First-principles data

We ran DFT-r2SCAN on Sr2PdPtSn4 (Amm2) and found that its DOS at the Fermi level is 0.32 per eV per atom.
We ran DFT-r2SCAN on Hf2ZrRu3 (P-3m1, trigonal) and found that its DOS at the Fermi level is 0.17 per eV per atom.
We ran r²SCAN+rVV10 on La3ZnO (Imma, orthorhombic) and found that its DOS at the Fermi level is 0.62 per eV per atom.
When Cs3NaPu2Br9 (P-3m1, trigonal) is calculated with r²SCAN+U, the DOS at the Fermi level is 0.44 per eV per atom.
When NbS4I (C2/c, monoclinic) is calculated with r²SCAN+rVV10, the DOS at the Fermi level is 0.071 per eV per atom.
When Sr3Th2UN6 (C2/m, monoclinic) is calculated with DFT-r2SCAN, the DOS at the Fermi level is 0.28 per eV per atom.
When LaTiPt2Zn (I-4m2, tetragonal) is calculated with DFT-r2SCAN, the DOS at the Fermi level is 0.93 per eV per atom.
We ran DFT-r2SCAN on NiMnTe3 (R-3, rhombohedral) and found that its DOS at the Fermi level is 0.61 per eV per atom.
When SrMg2InSn2 (P-3m1, trigonal) is calculated with DFT-r2SCAN, the DOS at the Fermi level is 0.41 per eV per atom.
We ran DFT-r2SCAN on CaCu2Si2 (P4/nmm, tetragonal) and found that its DOS at the Fermi level is 0.33 per eV per atom.
We ran DFT-r2SCAN on Ni2GeTe (Pmmn, orthorhombic) and found that its DOS at the Fermi level is 0.48 per eV per atom.
When AgMnTeO6 (P-31c, trigonal) is calculated with DFT-r2SCAN, the DOS at the Fermi level is 0.29 per eV per atom.
When MnFe2Co (I4/mmm, tetragonal) is calculated with DFT-r2SCAN, the DOS at the Fermi level is 0.53 per eV per atom.
When MgZn3 (P63/mmc, hexagonal) is calculated with DFT-r2SCAN, the DOS at the Fermi level is 0.23 per eV per atom.
When YCuAl (P-62m) is calculated with DFT-r2SCAN, the DOS at the Fermi level is 0.60 per eV per atom.
We ran DFT-r2SCAN on RuIr5B4 (C2/m) and found that its DOS at the Fermi level is 0.29 per eV per atom.
We ran DFT-r2SCAN on Ta5Co4P4 (I4/m) and found that its DOS at the Fermi level is 0.53 per eV per atom.
We ran DFT-r2SCAN on Hf2V3W (R-3m, rhombohedral) and found that its DOS at the Fermi level is 1.49 per eV per atom.
When MnRuSn4 (I4/mcm, tetragonal) is calculated with DFT-r2SCAN, the DOS at the Fermi level is 0.11 per eV per atom.
We ran DFT-r2SCAN on Ca2AgAl6 (C2/m) and found that its DOS at the Fermi level is 0.33 per eV per atom.
When V4GaAl (P4/mmm) is calculated with DFT-r2SCAN, the DOS at the Fermi level is 1.05 per eV per atom.
When Y2Ni4Ge3Si (P-4m2, tetragonal) is calculated with DFT-r2SCAN, the DOS at the Fermi level is 0.52 per eV per atom.
We ran DFT-r2SCAN on TiTaPt2 (P4/mmm, tetragonal) and found that its DOS at the Fermi level is 0.69 per eV per atom.
When Pd2Au7 (P-31m, trigonal) is calculated with DFT-r2SCAN, the DOS at the Fermi level is 0.31 per eV per atom.